Relaxed structures from a DFT study of an adlayer of OH on Al/Cu-terminated θ-CuAl2(101)

They can include metastable forms and reference structures, such as a clean host or a free molecule. Learned potentials proposed many of the starting structures, and made any amorphous part.

A slab (Al48Cu24H15O15), relaxed in rev-vdW-DF2 with the first 30 atoms held:
102
Lattice="12.0884 0 0 -3.0221 11.6434 0 0 0 22.5" pbc="T T F"
Al 3.979 2.763 6
Al 10.023 2.763 6
Al 0.957 6.644 6
Al 7.001 6.644 6
Al -2.065 10.525 6
Al 3.979 10.525 6
Cu 0 1.254 6.348
Cu 6.044 1.254 6.348
Cu 3.022 5.135 6.348
Cu 9.066 5.135 6.348
Cu 0 9.016 6.348
Cu 6.044 9.016 6.348
Al 0.957 3.626 6.696
Al 7.001 3.626 6.696
Al 3.979 7.507 6.696
Al 10.023 7.507 6.696
Al 0.957 11.388 6.696
Al 7.001 11.388 6.696
Al 2.065 1.235 7.896
Al 8.11 1.235 7.896
Al -0.957 5.116 7.896
Al 5.088 5.116 7.896
Al 2.065 8.997 7.896
Al 8.11 8.997 7.896
Cu 3.022 3.607 8.244
Cu 9.066 3.607 8.244
Cu 0 7.488 8.244
Cu 6.044 7.488 8.244
Cu 3.022 11.369 8.244
Cu 9.066 11.369 8.244
Al 5.102 2.057 8.531
Al 11.121 2.175 8.524
Al 5.095 9.859 8.524
Al 2.072 6.002 8.595
Al 8.117 5.991 8.598
Al -1.025 9.801 8.58
Al 1.009 11.3 9.624
Al 7.04 3.597 9.707
Al 4.015 7.483 9.783
Al 7.086 11.507 9.787
Al 1.041 3.663 9.857
Al 10.063 7.382 9.95
Cu 3.005 1.889 10.18
Cu 0.073 5.933 10.181
Cu 3.072 9.833 10.196
Cu 9.056 9.774 10.158
Al 0.889 0.475 10.307
Cu 6.038 5.922 10.296
Al 7.433 0.212 10.408
Cu 8.973 2.144 10.432
Al 4.258 4.005 10.362
Al 10.218 4.375 10.408
Al 6.943 8.272 10.448
Al 0.791 8.489 10.379
Cu 11.41 2.265 11.031
Cu -0.241 11.463 11.715
Cu 2.718 8.124 11.837
Cu 5.981 4.147 11.932
Cu 7.187 10.193 11.854
Cu 8.947 8.259 12.021
Al 4.83 9.574 12.084
Al 4.246 1.876 12.287
Al 1.259 6.236 12.267
Al 4.235 6.253 12.371
Al 7.31 6.436 12.447
Al 1.175 1.559 12.621
Al 7.373 1.872 12.61
Al 10.422 0.753 12.701
Al -1.545 9.842 12.906
Al 1.277 9.849 12.887
O 5.719 1.362 13.135
O 2.698 5.311 13.084
H 2.7 4.327 13.202
O -0.207 6.075 13.441
O 2.661 2.43 13.469
O 7.249 3.484 13.532
O 8.661 5.608 13.454
O 5.72 6.557 13.535
Al 10.095 6.771 13.486
O 8.881 1.318 13.64
H 8.407 4.666 13.678
H 5.507 0.035 13.825
O -0.152 1.167 13.901
Al 7.942 9.398 13.897
O 4.519 9.652 13.869
O -0.119 9.237 13.977
H 3.263 10.262 14.198
O 2.303 10.711 14.164
H 6.615 3.379 14.266
H 5.705 7.229 14.255
H 9.037 1.931 14.384
H 2.733 2.313 14.439
H 0.011 5.972 14.39
H 0.073 0.397 14.483
H 5.277 9.614 14.488
H -0.198 8.501 14.619
O -2.609 10.237 14.583
O -1.699 7.178 15.213
O 6.916 8.806 15.211
H -2.129 9.8 15.314
H 9.655 7.071 15.836
H 7.097 8.946 16.152

A slab (Al48Cu24H15O15), relaxed in rev-vdW-DF2 with the first 30 atoms held:
102
Lattice="12.0884 0 0 -3.0221 11.6434 0 0 0 22.5" pbc="T T F"
Al 3.979 2.763 6
Al 10.023 2.763 6
Al 0.957 6.644 6
Al 7.001 6.644 6
Al -2.065 10.525 6
Al 3.979 10.525 6
Cu 0 1.254 6.348
Cu 6.044 1.254 6.348
Cu 3.022 5.135 6.348
Cu 9.066 5.135 6.348
Cu 0 9.016 6.348
Cu 6.044 9.016 6.348
Al 0.957 3.626 6.696
Al 7.001 3.626 6.696
Al 3.979 7.507 6.696
Al 10.023 7.507 6.696
Al 0.957 11.388 6.696
Al 7.001 11.388 6.696
Al 2.065 1.235 7.896
Al 8.11 1.235 7.896
Al -0.957 5.116 7.896
Al 5.088 5.116 7.896
Al 2.065 8.997 7.896
Al 8.11 8.997 7.896
Cu 3.022 3.607 8.244
Cu 9.066 3.607 8.244
Cu 0 7.488 8.244
Cu 6.044 7.488 8.244
Cu 3.022 11.369 8.244
Cu 9.066 11.369 8.244
Al 1.918 5.903 8.458
Al 7.987 5.913 8.484
Al 11.081 2.093 8.564
Al -0.99 9.883 8.576
Al 5.086 9.871 8.587
Al 5.054 2.102 8.657
Al 3.942 7.51 9.449
Al 10.005 7.479 9.47
Al 0.966 3.588 9.721
Al 7.027 3.604 9.712
Al 7.065 11.306 9.822
Al 0.951 11.395 9.789
Cu 9.004 2.192 10.221
Cu -0.112 5.927 10.201
Cu 5.89 5.917 10.271
Cu 2.918 9.706 10.347
Al 7.312 0.199 10.44
Al 1.135 0.256 10.428
Cu 3.055 2.249 10.361
Al 9.654 4.795 10.392
Al 3.533 4.879 10.421
Al 1.056 8.078 10.424
Cu 9.007 9.604 10.36
Al 7.05 8.079 10.453
Al 11.308 1.871 11.329
Cu 5.521 3.96 11.612
Cu -0.484 4.16 11.715
Cu 3.108 7.244 11.684
Cu 9.155 7.406 11.712
Cu 9.394 0.594 11.995
O 0.141 8.828 11.971
Cu 2.888 0.428 12.085
O 6.543 0.858 12.124
Al 4.868 1.756 12.098
O 6.211 8.88 12.126
Al 4.359 9.248 12.231
Al -1.493 9.781 12.237
Al 7.485 5.743 12.265
Al 7.624 2.686 12.414
Al 1.349 5.763 12.412
Al 7.622 10.226 12.377
Al 1.393 10.25 12.398
Al 1.534 2.825 12.479
H 0.175 8.108 12.688
H 6.789 0.148 12.829
H 6.389 8.163 12.821
Al 4.654 6.022 12.981
Al -1.509 6.059 13.083
O 7.936 4.284 13.315
O 1.908 4.341 13.467
O 1.767 1.486 13.638
O 8.496 1.598 13.596
O 6.358 6.653 13.553
O 0.2 6.758 13.6
O 4.31 10.427 13.585
H 8.749 4.45 13.906
H 2.8 4.508 13.95
O -1.576 9.642 13.998
O 1.645 9.659 14.031
O 7.772 9.876 14.071
H 5.107 10.653 14.1
H 9.182 1.992 14.159
O 4.17 5.083 14.428
H 2.489 9.91 14.446
H 8.693 9.863 14.414
H 2.264 1.63 14.46
O 10.043 5.166 14.536
H 6.599 6.677 14.499
H 0.462 7.156 14.456
H -0.834 10.033 14.492
H 4.771 4.345 14.639
H 10.7 4.631 15.012

A slab (Al48Cu24H15O15), relaxed in rev-vdW-DF2 with the first 30 atoms held:
102
Lattice="12.0884 0 0 -3.0221 11.6434 0 0 0 22.5" pbc="T T F"
Al 3.979 2.763 6
Al 10.023 2.763 6
Al 0.957 6.644 6
Al 7.001 6.644 6
Al -2.065 10.525 6
Al 3.979 10.525 6
Cu 0 1.254 6.348
Cu 6.044 1.254 6.348
Cu 3.022 5.135 6.348
Cu 9.066 5.135 6.348
Cu 0 9.016 6.348
Cu 6.044 9.016 6.348
Al 0.957 3.626 6.696
Al 7.001 3.626 6.696
Al 3.979 7.507 6.696
Al 10.023 7.507 6.696
Al 0.957 11.388 6.696
Al 7.001 11.388 6.696
Al 2.065 1.235 7.896
Al 8.11 1.235 7.896
Al -0.957 5.116 7.896
Al 5.088 5.116 7.896
Al 2.065 8.997 7.896
Al 8.11 8.997 7.896
Cu 3.022 3.607 8.244
Cu 9.066 3.607 8.244
Cu 0 7.488 8.244
Cu 6.044 7.488 8.244
Cu 3.022 11.369 8.244
Cu 9.066 11.369 8.244
Al 11.072 2.047 8.545
Al 1.919 5.92 8.458
Al 8.056 5.914 8.53
Al 5.08 2.113 8.613
Al -0.983 9.862 8.59
Al 5.081 9.884 8.596
Al 3.963 7.511 9.46
Al 10.025 7.406 9.646
Al 7.042 3.599 9.67
Al 0.997 11.362 9.715
Al 0.943 3.621 9.764
Al 7.041 11.298 9.843
Cu 8.969 2.062 10.173
Cu 3.105 2.231 10.264
Cu -0.131 5.88 10.274
Cu 5.927 5.932 10.256
Al 7.239 7.975 10.29
Cu 9.054 9.684 10.329
Al 1.039 0.382 10.422
Al 10.212 4.196 10.359
Al 3.566 4.916 10.368
Al 1.163 8.025 10.417
Cu 3.07 9.689 10.429
Al 7.272 0.226 10.569
Cu 11.414 2.152 11.097
Cu 5.482 3.96 11.525
Cu 3.264 7.379 11.771
Cu 2.918 0.419 11.892
Cu 9.019 7.79 11.935
Cu 9.543 0.627 12.017
O 0.273 8.847 11.951
O 6.469 0.981 12.084
Al 4.814 1.784 12.136
Al 1.465 5.766 12.129
Al -1.343 9.824 12.162
Al 1.571 2.558 12.322
Al 7.542 2.625 12.318
Al 7.457 5.895 12.263
Al 1.482 10.318 12.327
Al 7.561 9.989 12.448
Al -1.411 6.162 12.527
Al 4.453 9.374 12.467
H 0.322 8.142 12.688
O 8.051 4.317 12.978
Al 4.556 5.837 12.993
Al 11.727 0.741 13.05
O 1.674 4.22 13.137
O 6.13 9.107 13.228
H 3.826 11.626 13.199
O 0.254 6.683 13.346
H 9.011 4.394 13.363
H 6.274 8.156 13.486
O 8.399 1.696 13.642
H -1.021 4.084 13.646
O 10.41 4.804 13.695
O 6.251 6.399 13.683
H 2.48 4.371 13.757
O 4.189 10.825 13.758
O 8.545 10.758 13.859
O 0.909 1.696 13.96
O -1.348 9.626 13.971
O 1.58 9.821 14.024
H 5.009 11.208 14.143
H 9.032 2.206 14.173
H -2.664 10.286 14.173
H 0.331 6.632 14.319
O 3.879 4.893 14.367
H -0.485 9.835 14.389
H 1.606 1.215 14.451
H 4.383 4.077 14.551
H 6.484 6.082 14.577
H 2.232 10.235 14.607

A slab (Al48Cu24H16O16), relaxed in rev-vdW-DF2 with the first 30 atoms held:
104
Lattice="12.0884 0 0 -3.0221 11.6434 0 0 0 22.5" pbc="T T F"
Al 3.979 2.763 6
Al 10.023 2.763 6
Al 0.957 6.644 6
Al 7.001 6.644 6
Al -2.065 10.525 6
Al 3.979 10.525 6
Cu 0 1.254 6.348
Cu 6.044 1.254 6.348
Cu 3.022 5.135 6.348
Cu 9.066 5.135 6.348
Cu 0 9.016 6.348
Cu 6.044 9.016 6.348
Al 0.957 3.626 6.696
Al 7.001 3.626 6.696
Al 3.979 7.507 6.696
Al 10.023 7.507 6.696
Al 0.957 11.388 6.696
Al 7.001 11.388 6.696
Al 2.065 1.235 7.896
Al 8.11 1.235 7.896
Al -0.957 5.116 7.896
Al 5.088 5.116 7.896
Al 2.065 8.997 7.896
Al 8.11 8.997 7.896
Cu 3.022 3.607 8.244
Cu 9.066 3.607 8.244
Cu 0 7.488 8.244
Cu 6.044 7.488 8.244
Cu 3.022 11.369 8.244
Cu 9.066 11.369 8.244
Al 4.93 2.011 8.513
Al 11.019 1.968 8.53
Al 8.128 5.99 8.463
Al 2.081 6.086 8.595
Al -1.096 9.778 8.605
Al 5.054 9.901 8.592
Al 0.898 3.677 9.438
Al 6.98 3.526 9.589
Al 0.961 11.185 9.59
Al 4.122 7.556 9.704
Al 10.04 7.418 9.85
Al 7.01 11.269 9.851
Cu 8.931 1.959 10.128
Cu 6.129 5.819 10.072
Al 10.244 4.153 10.341
Cu 0.116 5.934 10.306
Cu 9.045 9.802 10.284
Al 3.821 4.858 10.407
Al 7.325 8.003 10.41
Cu 2.916 9.683 10.354
Al 6.727 0.69 10.543
Al 0.89 1.071 10.468
Al 0.73 8.386 10.478
Cu 5.041 2.701 10.92
Cu 8.437 5.716 10.996
Cu 2.491 2.997 11.273
Cu 2.45 6.769 11.302
Cu 3.188 0.722 11.577
Cu 0.114 3.548 11.763
O 6.249 8.451 11.8
Al 4.831 9.661 11.882
Al -1.359 10.509 11.884
Cu 8.759 0.29 11.99
Al 10.609 1.777 11.974
Al 6.302 4.545 12.18
O -0.037 9.14 12.236
Al 1.533 10.528 12.314
Al 8.019 10.752 12.576
Al 10.223 5.133 12.743
H 6.781 8.613 12.665
Al 0.995 5.578 12.758
H -0.218 8.376 12.841
Al 4.586 1.902 13.086
O 5.38 5.711 13.348
Al 3.88 6.846 13.262
O 7.243 3.604 13.441
O -2.354 10.881 13.405
O -0.598 6.4 13.466
O 4.368 8.656 13.525
Al 7.72 1.809 13.636
Al 1.754 2.986 13.682
H 8.036 4.146 13.818
O 7.422 9.484 13.753
H 0.853 0.108 13.881
H 2.917 9.73 14.041
O 2.19 10.382 13.954
O 5.99 1.29 14.112
H 5.84 0.292 14.216
H 5.11 8.803 14.152
O 3.561 2.809 14.309
O 1.543 4.725 14.331
O 9.439 4.684 14.268
H 5.476 5.446 14.285
H 8.14 9.111 14.294
H -0.695 6.353 14.44
O 0.966 1.678 14.591
H 9.601 3.824 14.722
H 2.283 5.252 14.779
O 8.761 2.034 15.048
O 3.432 6.416 14.964
H 9.451 1.361 15.149
H 3.821 2.889 15.244
H 1.174 1.558 15.531
H 3.113 7.123 15.546

A slab (Al48Cu24H16O16), relaxed in rev-vdW-DF2 with the first 30 atoms held:
104
Lattice="12.0884 0 0 -3.0221 11.6434 0 0 0 22.5" pbc="T T F"
Al 3.979 2.763 6
Al 10.023 2.763 6
Al 0.957 6.644 6
Al 7.001 6.644 6
Al -2.065 10.525 6
Al 3.979 10.525 6
Cu 0 1.254 6.348
Cu 6.044 1.254 6.348
Cu 3.022 5.135 6.348
Cu 9.066 5.135 6.348
Cu 0 9.016 6.348
Cu 6.044 9.016 6.348
Al 0.957 3.626 6.696
Al 7.001 3.626 6.696
Al 3.979 7.507 6.696
Al 10.023 7.507 6.696
Al 0.957 11.388 6.696
Al 7.001 11.388 6.696
Al 2.065 1.235 7.896
Al 8.11 1.235 7.896
Al -0.957 5.116 7.896
Al 5.088 5.116 7.896
Al 2.065 8.997 7.896
Al 8.11 8.997 7.896
Cu 3.022 3.607 8.244
Cu 9.066 3.607 8.244
Cu 0 7.488 8.244
Cu 6.044 7.488 8.244
Cu 3.022 11.369 8.244
Cu 9.066 11.369 8.244
Al 5.015 2.103 8.485
Al 7.974 5.9 8.489
Al 11.108 2.107 8.607
Al 2.01 5.935 8.593
Al 5.084 9.843 8.569
Al -1.013 9.877 8.57
Al 10.013 7.486 9.443
Al 0.923 3.621 9.705
Al 6.952 3.592 9.749
Al 3.986 7.398 9.688
Al 1.046 11.325 9.674
Al 6.967 11.373 9.703
Cu 2.897 2.012 10.149
Cu 3.048 9.685 10.138
Cu 9.095 2.163 10.26
Al 4.021 4.357 10.35
Cu 5.951 5.866 10.253
Al 6.941 0.477 10.421
Cu -0.067 6.011 10.363
Cu 9.042 9.673 10.429
Al 0.866 0.502 10.478
Al 9.725 4.775 10.463
Al 7.123 8.08 10.467
Al 1.138 8.164 10.505
Cu 5.2 2.179 10.99
Cu -0.729 10.337 11.099
Cu 9.25 7.262 11.672
Cu -0.322 4.134 11.778
Cu 8.679 0.467 12.041
Cu 3.191 7.869 11.983
O 0.009 0.918 12.107
Al 2.133 3.202 12.138
Al 7.529 5.595 12.082
O 6.232 8.92 12.079
Al 4.523 9.934 12.126
Al 3.576 0.63 12.17
O 0.483 9.004 12.204
Al 7.342 10.498 12.225
Al 10.508 1.868 12.307
Al 1.524 6.067 12.48
Al 4.748 6.128 12.524
Al 7.036 2.234 12.628
H -0.022 8.285 12.663
H 0.675 1.047 12.822
H 6.342 8.199 12.777
Al -2.235 9.206 12.996
O 7.525 4.013 13.132
Al -1.416 6.132 13.125
O 2.458 1.72 13.278
O 6.443 6.626 13.344
Al 1.972 9.563 13.281
O 2.132 4.539 13.355
O 1.56 11.361 13.418
O 11.28 2.985 13.471
O 8.252 9.894 13.679
H 5.292 0.366 13.781
H 8.263 4.11 13.784
H 3.107 4.664 13.758
O 0.254 6.613 13.783
O 4.482 4.974 13.919
H 10.739 3.631 13.996
H 5.062 4.191 13.984
O 6.25 1.636 14.153
H 2.566 1.799 14.245
H 6.458 6.421 14.299
O 9.9 5.101 14.4
H 0.556 7.35 14.399
O -1.42 9.625 14.481
H 8.399 10.394 14.502
H -0.489 9.468 14.727
O 1.305 8.843 14.794
H 6.858 1.382 14.868
H 10.104 5.301 15.328
H 1.869 8.797 15.58

A slab (Al48Cu24H16O16), relaxed in rev-vdW-DF2 with the first 30 atoms held:
104
Lattice="12.0884 0 0 -3.0221 11.6434 0 0 0 22.5" pbc="T T F"
Al 3.979 2.763 6
Al 10.023 2.763 6
Al 0.957 6.644 6
Al 7.001 6.644 6
Al -2.065 10.525 6
Al 3.979 10.525 6
Cu 0 1.254 6.348
Cu 6.044 1.254 6.348
Cu 3.022 5.135 6.348
Cu 9.066 5.135 6.348
Cu 0 9.016 6.348
Cu 6.044 9.016 6.348
Al 0.957 3.626 6.696
Al 7.001 3.626 6.696
Al 3.979 7.507 6.696
Al 10.023 7.507 6.696
Al 0.957 11.388 6.696
Al 7.001 11.388 6.696
Al 2.065 1.235 7.896
Al 8.11 1.235 7.896
Al -0.957 5.116 7.896
Al 5.088 5.116 7.896
Al 2.065 8.997 7.896
Al 8.11 8.997 7.896
Cu 3.022 3.607 8.244
Cu 9.066 3.607 8.244
Cu 0 7.488 8.244
Cu 6.044 7.488 8.244
Cu 3.022 11.369 8.244
Cu 9.066 11.369 8.244
Al 5.024 2.081 8.481
Al 2.056 5.998 8.504
Al 8.124 5.962 8.549
Al 11.102 2.114 8.586
Al -1.051 9.861 8.578
Al 5.135 9.862 8.556
Al 10.1 7.44 9.64
Al 6.996 3.534 9.717
Al 1.001 3.558 9.708
Al 1.004 11.232 9.717
Al 3.986 7.383 9.811
Al 6.975 11.431 9.787
Cu -0.004 5.882 10.146
Cu 6.109 5.894 10.072
Cu 3.111 9.68 10.12
Cu 3.019 1.95 10.173
Cu 9.01 2.097 10.18
Cu 8.903 9.879 10.3
Al 7.133 0.324 10.395
Al 0.96 0.556 10.407
Al 4.296 4.178 10.437
Al 10.017 4.404 10.476
Al 7.064 8.185 10.455
Al 1.217 8.101 10.619
Cu 5.329 1.952 10.993
Cu 2.258 5.642 11.008
Cu -0.744 10.081 11.133
Cu 11.332 2.339 11.198
Cu 8.504 6.272 11.172
Al 9.746 8.453 12.034
Cu 9.012 0.48 12.054
O 6.114 8.821 12.143
Al 4.582 9.997 12.066
Al 6.659 5.162 12.231
Al 3.948 0.464 12.277
Al 7.362 2.199 12.314
Al 0.264 4.511 12.252
Al 7.504 10.322 12.41
O 1.346 8.138 12.518
H 5.992 8.027 12.721
Al 3.737 5.356 12.82
Al 1.034 1.703 12.874
H 1.857 7.379 12.89
Al 0.34 9.46 13.192
O 7.008 3.713 13.314
Al 9.504 5.915 13.336
O 5.424 6.1 13.343
O 1.174 3.423 13.45
O 2.688 1.129 13.483
Al 10.401 1.714 13.476
O -0.898 5.187 13.55
O 1.48 10.859 13.538
H 2.452 10.542 13.627
O 9.779 7.693 13.733
O 3.867 9.811 13.699
H 2.042 3.738 13.88
H 7.686 4.122 13.993
O 8.111 10.095 14.068
O -0.068 0.953 14.154
H -1.025 4.41 14.173
H 8.88 11.601 14.248
O 3.44 4.38 14.281
H 5.56 6.016 14.309
H -1.557 8.057 14.329
H 8.566 9.279 14.347
H 2.719 0.726 14.37
H 4.4 10.229 14.398
H 4.089 3.696 14.518
O 8.643 5.092 14.672
O -0.38 8.994 14.748
O 10.291 2.933 14.815
H 9.184 4.381 15.091
H 10.865 2.651 15.549
H 0.151 8.864 15.547

A slab (Al48Cu24H16O16), relaxed in rev-vdW-DF2 with the first 30 atoms held:
104
Lattice="12.0884 0 0 -3.0221 11.6434 0 0 0 22.5" pbc="T T F"
Al 3.979 2.763 6
Al 10.023 2.763 6
Al 0.957 6.644 6
Al 7.001 6.644 6
Al -2.065 10.525 6
Al 3.979 10.525 6
Cu 0 1.254 6.348
Cu 6.044 1.254 6.348
Cu 3.022 5.135 6.348
Cu 9.066 5.135 6.348
Cu 0 9.016 6.348
Cu 6.044 9.016 6.348
Al 0.957 3.626 6.696
Al 7.001 3.626 6.696
Al 3.979 7.507 6.696
Al 10.023 7.507 6.696
Al 0.957 11.388 6.696
Al 7.001 11.388 6.696
Al 2.065 1.235 7.896
Al 8.11 1.235 7.896
Al -0.957 5.116 7.896
Al 5.088 5.116 7.896
Al 2.065 8.997 7.896
Al 8.11 8.997 7.896
Cu 3.022 3.607 8.244
Cu 9.066 3.607 8.244
Cu 0 7.488 8.244
Cu 6.044 7.488 8.244
Cu 3.022 11.369 8.244
Cu 9.066 11.369 8.244
Al 1.886 5.882 8.478
Al 7.942 5.874 8.469
Al 5.041 2.115 8.636
Al 11.117 2.159 8.632
Al -0.994 9.896 8.621
Al 5.039 9.871 8.579
Al 3.955 7.474 9.492
Al 9.983 7.532 9.458
Al 1.003 11.325 9.705
Al 6.957 11.404 9.659
Al 6.971 3.614 9.798
Al 0.991 3.627 9.927
Cu 2.947 1.983 10.248
Cu 2.961 9.714 10.24
Cu 9.004 9.837 10.207
Cu 8.988 2.173 10.312
Al 3.562 4.865 10.328
Cu 5.874 5.873 10.341
Cu -0.162 5.96 10.281
Al 0.799 0.601 10.409
Al 6.92 0.558 10.381
Al 9.7 4.641 10.418
Al 1.195 8.003 10.409
Al 7.407 7.865 10.488
Cu 9.552 6.824 11.691
Al 4.926 1.46 11.829
Cu 5.287 3.863 11.776
Cu 3.306 7.717 11.83
Al 4.865 9.716 11.804
Cu 2.731 0.099 11.852
Cu 8.824 0.32 11.871
O 0.026 1.093 12.03
Cu -0.456 4.381 11.963
O 6.585 8.816 12.035
O 0.314 8.881 11.96
Al -1.622 9.159 11.984
Al 10.53 1.98 12.211
Al 7.559 5.561 12.223
Al 7.659 10.46 12.248
Al 2.717 3.215 12.423
Al 1.542 6 12.422
Al 7.372 2.499 12.628
H 0.309 8.132 12.636
Al 1.959 9.835 12.584
H 0.754 1.422 12.684
H 6.593 8.129 12.778
Al 4.753 6.166 12.948
O 1.686 11.623 13.076
O -1.202 10.455 13.173
O 7.867 4.145 13.383
O 1.989 1.948 13.496
O 11.163 3.071 13.487
O 2.164 4.63 13.495
Al -1.242 6.336 13.543
O 6.536 6.641 13.491
H -2.01 10.765 13.649
O 0.496 6.92 13.802
O 8.288 10.327 13.899
H 4.57 0.132 14.033
H 7.476 0.677 14.105
H 10.673 3.648 14.114
H 8.537 4.259 14.092
H 2.918 4.955 14.119
O 7.237 1.619 14.154
O 1.83 9.131 14.242
H 1.561 2.306 14.297
H 0.959 7.711 14.252
H 6.733 6.613 14.447
O 4.264 5.554 14.585
H 2.693 8.853 14.592
H 7.753 10.765 14.58
O 10.22 5.338 14.872
H 4.809 4.838 14.957
H 10.616 5.334 15.758

A slab (Al48Cu24H17O17), relaxed in rev-vdW-DF2 with the first 30 atoms held:
106
Lattice="12.0884 0 0 -3.0221 11.6434 0 0 0 22.5" pbc="T T F"
Al 3.979 2.763 6
Al 10.023 2.763 6
Al 0.957 6.644 6
Al 7.001 6.644 6
Al -2.065 10.525 6
Al 3.979 10.525 6
Cu 0 1.254 6.348
Cu 6.044 1.254 6.348
Cu 3.022 5.135 6.348
Cu 9.066 5.135 6.348
Cu 0 9.016 6.348
Cu 6.044 9.016 6.348
Al 0.957 3.626 6.696
Al 7.001 3.626 6.696
Al 3.979 7.507 6.696
Al 10.023 7.507 6.696
Al 0.957 11.388 6.696
Al 7.001 11.388 6.696
Al 2.065 1.235 7.896
Al 8.11 1.235 7.896
Al -0.957 5.116 7.896
Al 5.088 5.116 7.896
Al 2.065 8.997 7.896
Al 8.11 8.997 7.896
Cu 3.022 3.607 8.244
Cu 9.066 3.607 8.244
Cu 0 7.488 8.244
Cu 6.044 7.488 8.244
Cu 3.022 11.369 8.244
Cu 9.066 11.369 8.244
Al 5.081 2.135 8.534
Al 1.912 5.915 8.454
Al 7.942 5.901 8.464
Al -1.026 9.847 8.552
Al 5.061 9.905 8.557
Al 11.112 2.147 8.734
Al 3.952 7.511 9.454
Al 9.998 7.508 9.489
Al 0.984 11.297 9.65
Al 7.019 11.378 9.71
Al 1.066 3.613 9.811
Al 6.972 3.622 9.855
Cu 2.974 2.009 10.159
Cu 5.944 5.896 10.243
Cu -0.101 5.951 10.205
Cu 2.89 9.68 10.197
Al 7.094 0.469 10.378
Al 9.537 4.944 10.425
Al 3.536 4.963 10.373
Al 7.001 8.162 10.402
Cu 8.964 9.671 10.42
Cu 9.163 2.386 10.532
Al 0.873 8.281 10.528
Al 1.205 0.151 10.554
Al 5.167 2.03 11.267
Cu -0.616 4.055 11.573
Cu 9.009 7.362 11.689
Cu 3.039 7.585 11.675
Cu 3.42 0.374 11.901
Cu 8.947 0.392 11.932
Al 4.492 9.972 11.931
O 0.422 0.957 12.022
Cu 5.246 4.314 12.026
O 6.03 8.904 11.969
Al 1.34 5.868 12.242
O 0.243 8.95 12.17
Al 10.865 1.661 12.282
Al -1.561 9.324 12.298
Al 7.262 5.804 12.479
Al 7.414 10.217 12.504
H 1.136 1.393 12.603
Al 7.435 2.651 12.562
Al 3.029 3.418 12.59
H 6.015 8.128 12.612
Al 10.506 6.073 12.957
H 0.089 7.617 13.025
Al 1.865 9.576 13.016
Al 4.463 6.331 13.26
O -0.637 2.908 13.402
O 7.806 4.274 13.42
O 2.347 2.025 13.498
O 1.974 4.683 13.523
O 0.093 6.707 13.481
O 3.593 10.219 13.522
O 0.967 11.058 13.56
O 6.271 6.909 13.697
H 3.732 11.159 13.821
O 7.277 1.425 13.878
H 10.898 3.516 13.947
H 8.631 4.437 13.976
O 7.612 9.362 14.041
O -1.762 9.838 13.973
H 4.437 0.064 14.128
H 1.748 2.301 14.22
H 6.739 7.662 14.169
H 2.415 5.168 14.268
H -1.062 10.434 14.298
O 10.088 5.045 14.393
H 8.512 9.482 14.419
H 1.027 7.855 14.61
O 1.786 8.493 14.624
H 7.796 1.574 14.687
H 2.584 7.879 14.759
O 3.596 6.492 14.86
H 10.331 5.372 15.274
H 4.088 6.348 15.686

A slab (Al48Cu24H17O17), relaxed in rev-vdW-DF2 with the first 30 atoms held:
106
Lattice="12.0884 0 0 -3.0221 11.6434 0 0 0 22.5" pbc="T T F"
Al 3.979 2.763 6
Al 10.023 2.763 6
Al 0.957 6.644 6
Al 7.001 6.644 6
Al -2.065 10.525 6
Al 3.979 10.525 6
Cu 0 1.254 6.348
Cu 6.044 1.254 6.348
Cu 3.022 5.135 6.348
Cu 9.066 5.135 6.348
Cu 0 9.016 6.348
Cu 6.044 9.016 6.348
Al 0.957 3.626 6.696
Al 7.001 3.626 6.696
Al 3.979 7.507 6.696
Al 10.023 7.507 6.696
Al 0.957 11.388 6.696
Al 7.001 11.388 6.696
Al 2.065 1.235 7.896
Al 8.11 1.235 7.896
Al -0.957 5.116 7.896
Al 5.088 5.116 7.896
Al 2.065 8.997 7.896
Al 8.11 8.997 7.896
Cu 3.022 3.607 8.244
Cu 9.066 3.607 8.244
Cu 0 7.488 8.244
Cu 6.044 7.488 8.244
Cu 3.022 11.369 8.244
Cu 9.066 11.369 8.244
Al 1.88 5.888 8.458
Al 7.934 5.879 8.462
Al 5.051 2.105 8.628
Al -1.01 9.859 8.596
Al 5.016 9.88 8.568
Al 11.107 2.144 8.665
Al 9.97 7.481 9.431
Al 3.928 7.536 9.489
Al 6.997 11.337 9.607
Al 1.027 11.281 9.675
Al 6.937 3.649 9.776
Al 1.043 3.552 9.871
Cu 2.986 1.926 10.231
Cu -0.112 5.926 10.226
Cu 8.987 9.702 10.249
Cu 8.99 2.317 10.338
Al 3.509 4.965 10.339
Cu 5.829 5.907 10.287
Al 0.956 0.373 10.397
Al 6.946 0.533 10.402
Al 9.655 4.79 10.444
Al 1.124 8.074 10.447
Cu 2.977 9.737 10.416
Al 7.186 7.987 10.479
Cu 8.994 0.408 11.713
Cu 9.214 7.01 11.652
Al 4.944 1.595 11.777
Cu 5.246 3.987 11.793
Cu -0.375 4.286 11.827
Cu 3.214 7.619 11.813
O 0.098 8.735 11.819
Cu -0.138 11.584 11.815
Al 4.884 9.899 11.928
O 0.183 0.972 11.981
Al 10.742 1.966 12.038
Al -1.663 9.092 12.092
O 6.447 8.891 12.159
Al 7.372 5.572 12.258
Al 7.706 10.471 12.261
Al 2.698 3.232 12.376
Al 7.433 2.559 12.475
Al 1.435 6.023 12.488
H 0.904 1.313 12.631
H 0.618 8.84 12.671
H 6.461 8.159 12.856
Al 2.451 10.306 12.881
Al 4.596 6.146 13.098
O 4.69 0.297 13.217
O -1.139 10.416 13.209
Al -1.367 6.247 13.256
O 11.302 2.975 13.408
O 7.833 4.16 13.389
O 2.105 1.917 13.494
O 2.077 4.594 13.477
O 6.393 6.648 13.566
O 4.139 10.429 13.581
H -1.908 10.798 13.69
H 4.378 11.385 13.822
O 7.548 1.422 13.884
H 10.747 3.584 13.948
H 8.638 4.36 13.945
O 0.307 6.711 13.891
O 8.31 10.351 13.921
H 4.134 0.484 14.001
O 1.593 9.196 13.995
H 1.581 2.293 14.228
H 2.765 4.891 14.173
H 0.513 7.626 14.195
H 2.274 8.529 14.228
O 10.06 5.163 14.547
H 6.644 6.626 14.509
H 7.768 10.773 14.605
H 7.789 1.813 14.74
O 4.107 5.541 14.73
H 4.662 4.849 15.129
H 10.433 5.224 15.442
